DFT results

When a Ga atom (bonded to 4 O at 1.81 to 1.92 Å) in indium gallium oxide (amorphous, 1 In per 5 Ga) (melt-quench model no. 1, without defects) is calculated with LAK on r2SCAN geometries (remark: such values missed their lab check; a learned potential made the glass), the C_Q(⁷¹Ga) is 24.2 MHz.

We ran dielectric-dependent range-separated hybrid r2SCAN on H_Se point defect in suspended monolayer 2H-MoSe₂ and found that its stable charge state at midgap Fermi level is 0.00 e, its q_max (stable charge states) is 1 e and its lowest thermodynamically stable charge state is -1 e.

We ran r2SCAN+rVV10 on layered hexagonal (held flat) AlN with Mg on 25% of the cation sites and Si on 25% of the cation sites (stress-free, one quasi-random Al24Mg12Si12N48 cell) (remark: not checked against measurements) and found that its ΔE vs. wurtzite (B4) is 268.1 meV per formula unit.

When the aqueous conversion of [Hg(C2H3N3)(H2O)5]²⁺ (octahedral, singlet, ligand bound by 1 ring N, protonated at ring N) to [Hg(C2H3N3)(H2O)3]²⁺ (tetrahedral, singlet, ligand bound by 1 ring N, protonated at ring N) (balanced by liquid water; ligand, in any protonation state: 1,2,4-triazole) is calculated with r2SCAN-D4/SMD//B3LYP-D4 with no outer waters (remark: not checked against measurements), the standard Gibbs energy difference (products − reactants) at 25 °C is 4.9 kJ/mol.

We ran r2SCAN+rVV10//rev-vdW-DF2 on the reaction TiCl4* + SiCl3* → TiCl3* + SiCl4* on Si-terminated C49-TiSi2(021) (axes a < c < b) (remark: the same calculation in rev-vdW-DF2 missed its lab check; the path may rise further; only an estimate, as no saddle converged; further bonds break past the saddle) and found that its activation barrier with respect to the separately adsorbed reactants is 0.03 eV.

When HBr adsorbed on Cl-terminated Si(100)-(2×1) with one Cl per dimer atom (0.85 intact molecules per nm²) is calculated with RPA+rSE@PBEsol//r2SCAN+rVV10 (remark: not checked against measurements), the Ead (negative values indicate attraction to the surface) is -0.17 eV.

When the reaction [C4H10O3P]* + Mo(PhEt)2 → [C4H10O3P]Mo(PhEt)* + PhEt (Mo(PhEt)2 = bis(ethylbenzene)molybdenum) at a full inhibitor layer of butylphosphonic acid (bound by BuPO3H2 → PC4H10O3* + ½ H2; 5.9 per nm²), less one molecule per cell, on Mo (110), bare (in-plane cell area 1.54 nm², pressure of the gas 10 Pa) is calculated with transition-state theory on optB88-vdW//r2SCAN+rVV10 (remark: not checked against measurements; from a constrained structure, not a true saddle; its electronic state is in doubt; the reference layer relaxed to a lower form; with estimated vibrations), the lg(k/s⁻¹) for the reaction starting from the adsorbed state, 250 °C is -35.7.

We ran BEEF-vdW on rev-vdW-DF2 geometries on an ordered monolayer of the thiol C10H5F17S (R-SH → RS* + H*, R = 1H,1H,2H,2H-perfluorodecyl, H* on a surface anion) on bare (-111)-oriented monoclinic HfO₂ surface (molecules packed at 3.44 per nm², 3 to a cell) (remark: this kind of calculation missed its lab check; such changes were mostly too negative; protons moved, so the layer isn't quite the equation's product) and found that its Φ_coated − Φ_uncoated (step in E_vac at zero band bending) is 0.15 eV.